Compound	Space group	Functional	ΔE_mix vs. Pmm2 Pb₂SeTe and Pmm2 Sn₂SeTe [meV/atom]
Sn₃PbSe₂Te₂	Fmm2, #42	WC	6.078